[r2SCAN] indium zinc oxide (amorphous, 2 In per 1 Zn), Zn atom (bonded to 4 O; 2.22 Å from the defect) at an O vacancy (charge 0; the missing O was bonded to 2 In and 2 Zn; nearest metals In at 1.7 Å, Zn at 2.2 Å, In at 2.4 Å, Zn at 2.6 Å and Zn at 3.3 Å) (remark: not checked against measurements; a learned potential made the glass; with the core hole its sign may differ): initial-state ΔBE(Zn 1s) vs. the Zn mean in the defect-free film = 0.46 eV, initial-state zinc 1s core-electron binding energy minus that of the same atom without the defect = 0.51 eV
[LDA] wurtzite Al0.67Sc0.33N with La on 16.7% of the cation sites, (0001) film at +3% biaxial strain, one quasi-random Al24Sc16La8N48 cell, single domain (remark: the same calculation in r2SCAN+rVV10 missed its lab check): out-of-plane d33,f of a substrate-clamped film = 19.74 pm/V